Computed values

Compound & System & Method & Remark & Result \\
\hline
amorphous oxide of In and Zn in the atomic ratio 1:2 & O atom (bonded to 1 In and 3 Zn; 3.96 Å from the defect) at interstitial H (charge +1; as a hydroxyl; nearest metals Zn at 2.4 Å, Zn at 2.5 Å, Zn at 2.6 Å, In at 2.7 Å and Zn at 3.0 Å) & r²SCAN & such values missed their lab check; a learned potential made the glass & nuclear quadrupole coupling constant C_Q of ¹⁷O 2.63 MHz; EFG asymmetry parameter η 0.79 \\
amorphous mixed oxide of indium, gallium and zinc in the atomic proportions 2:3:1 & Ga atom (bonded to 4 O; 3.66 Å from the defect) at interstitial H (charge -1; as H on metal; nearest metals Ga at 1.5 Å, Ga at 2.5 Å, Ga at 2.7 Å, In at 2.9 Å and In at 3.2 Å) & r²SCAN & such values missed their lab check; a learned potential made the glass; usually not the lowest form at this charge & quadrupole interaction constant C_Q of the ⁷¹Ga nucleus -20.0 MHz; EFG asymmetry parameter η 0.73 \\